Simulation summary

Q: What does r2SCAN+SOC give for a substitutional K dopant in α-Bi (1 in 32) (remark: doubtful: it includes the strain energy of another functional's geometry)?
A: The ΔE_sub is -0.1 eV.

Q: What does DFT (LDA) give for a Mg substitutional on Cu in tetragonal CdCu2SnTe4 (space group I-42m) (1 in 8)?
A: The ΔE_sub is -1.3 eV.

Q: What does PET-OMat-S (machine-learned potential) give for a Fe substitutional on In in corundum-type In2S3 (1 in 16)?
A: The ΔE_sub is 1.4 eV.

Task: estimate the hybrid DFT (HSE06) result for a Bi substitutional on Si (next to 5 Si, 4 Ta and 1 W) in monoclinic Si4TaW (space group C2/m) (1 in 24).
Answer: ΔE_sub 3.3 eV

Task: estimate the hybrid DFT (HSE06) result for a C substitutional on O in rhombohedral Ba2BiO6Ta (1 in 18).
Answer: ΔE_sub 7.8 eV

Task: estimate the AM05 result for a Ga substitutional on Si (site 3 of 3) in rhombohedral CGe6Si7 (space group R3) (1 in 14) (remark: doubtful: it includes the strain energy of another functional's geometry).
Answer: ΔE_sub 0.5 eV

Task: estimate the BLYP result for a Ga substitutional on Si in SrSi2-type BaSi2 (1 in 16) (remark: doubtful: it includes the strain energy of another functional's geometry).
Answer: ΔE_sub -0.3 eV

Task: estimate the PET-OMat-S (machine-learned potential) result for an Y substitutional on La (site 1 of 3) in orthorhombic GaLa5Ru2 (space group Fmmm) (1 in 20).
Answer: ΔE_sub -0.1 eV

Task: estimate the HSE06+D3(BJ) result for a Sn substitutional on Te in hexagonal GaTe (space group P63/mmc) (1 in 16).
Answer: ΔE_sub 2.1 eV

Task: estimate the hybrid DFT (HSE06) result for a Mo substitutional on W in triclinic C4Ti2VW (space group P-1) (1 in 4) (remark: doubtful: it includes the strain energy of another functional's geometry).
Answer: ΔE_sub 0.0 eV

Q: What does DFT (LDA) give for an Au substitutional on Ge in chalcopyrite As2CdGe (space group I-42d) (1 in 8) (remark: doubtful: it includes the strain energy of another functional's geometry)?
A: The ΔE_sub is 1.4 eV.

Q: What does DFT (r2SCAN) give for a Ru substitutional on Sc in thortveitite-type O7Sc2Si2 (1 in 8)?
A: The ΔE_sub is 8.7 eV.